{"compound": "Cs2Fe2TiO5", "space_group": "P-421m, #113", "method": "r2SCAN+U", "magnetic moment per atom [μB/atom]": 0.00}
{"compound": "ThMn2Si2", "space_group": "I4/mmm, #139", "method": "r2SCAN+rVV10", "formation energy [eV atom⁻¹]": -0.65}
{"compound": "BiPtSe", "space_group": "P-3m1", "method": "r2SCAN+rVV10", "V/N [Å³/atom]": 25.8}
{"compound": "CoFe4GaO8", "space_group": "P2/m", "method": "r2SCAN+U", "highest magnetic moment on any atom [μ_B]": 3.98, "volume magnetization μ0M [T]": 1.24, "energy advantage of parallel spin alignment over the best alternative arrangement [meV per magnetic atom]": -55}
{"compound": "Cs3Fe2W9O30", "space_group": "P1", "method": "r2SCAN+U", "remark": "the magnetic order is undecided", "highest magnetic moment on any atom [μ_B]": 3.25, "volume magnetization μ0M [T]": 0.02, "energy advantage of parallel spin alignment over the best alternative arrangement [meV per magnetic atom]": -5}
{"compound": "Cs3FeCl4F2", "space_group": "P4/mmm, #123", "method": "r2SCAN+U+rVV10", "V/N [Å³/atom]": 26.7}
{"compound": "K2Na3TlO4", "space_group": "Ibam", "method": "r2SCAN", "computed energy band gap [eV]": 1.56}
{"compound": "CsSnI3", "space_group": "Pnma", "method": "r2SCAN", "magnetic moment per atom [μB/atom]": 0.00}
{"compound": "Sc3RhO6", "space_group": "R-3", "method": "r2SCAN+rVV10", "formation energy ΔEcp relative to the most competing phases [meV per atom]": 11}
{"compound": "S3O4Cl4", "space_group": "P1, #1", "method": "r2SCAN+D3", "V/N [Å³/atom]": 23.5}
{"compound": "ZrVSb", "space_group": "I4/mmm, #139", "method": "PBEsol", "magnetic moment per atom [μB/atom]": 0.00}
{"compound": "RbNbF3", "space_group": "Pm-3m, #221", "method": "r2SCAN", "V/N [Å³/atom]": 16.9}
{"compound": "NaCuHfS3", "space_group": "Cmcm, #63", "method": "HSEsol", "formation energy [eV atom⁻¹]": -1.38}
{"compound": "Hf2TiNbTe2", "space_group": "P4mm, #99", "method": "r2SCAN+rVV10", "mass per unit volume [g/cm^3]": 9.04, "formation energy ΔEcp relative to the most competing phases [meV per atom]": 55, "E_coh [eV atom⁻¹]": 5.55, "density of states at the Fermi energy [per eV per atom]": 0.48}
{"compound": "α-beryllium diiodide", "space_group": "Ibam, #72", "method": "r2SCAN+rVV10", "computed energy band gap [eV]": 4.21}
{"compound": "Sr2FeO3Cl", "space_group": "P4/nmm", "method": "r2SCAN+U+rVV10", "computed energy band gap [eV]": 2.85}